Calculated properties

At the r²SCAN with spin–orbit coupling level, holes in Ca2Al2O5 in Fmmm shows a Seebeck coefficient α for a doping density of 1e+18/cm³ at 300 K of 590 μV K⁻¹, a Seebeck coefficient α for a doping density of 1e+19/cm³ at 300 K of 392 μV K⁻¹, a Seebeck coefficient α for a doping density of 1e+20/cm³ at 300 K of 194 μV K⁻¹ and a Seebeck coefficient α for a doping density of 1e+21/cm³ at 300 K of 37 μV K⁻¹.
According to r2SCAN meta-GGA, F2 Mg5 O8 Si2 in P21/c, monoclinic (at 300 kelvin) has a lattice contribution to the thermal conductivity parallel to a of 8.3 W/(m K), a b-direction phonon thermal conductivity kph of 11 W/(m K) and a c-axis phonon thermal conductivity kph of 7.8 W/(m K).